Computed values

Ge:V (Fd-3m, [V] = 6.8×10²⁰ cm⁻³, 1.56% of Ge sites), neutral dopants in a periodic supercell, undoped r2SCAN lattice parameters, without SOC, CBM taken at L | HSE06 on r²SCAN geometries (remark: not checked against measurements) | mean energy of the fourth-lowest majority-spin V d level in the conduction band (above the valence band edge): 1.69 eV | bottom of the fourth-lowest majority-spin V d level in the conduction band (above the valence band edge): 1.69 eV | top of the fourth-lowest majority-spin V d level in the conduction band (above the valence band edge): 1.69 eV | filling of the fourth-lowest majority-spin V d level in the conduction band: 0.0 % | share on V of the fourth-lowest majority-spin V d level in the conduction band: 30 %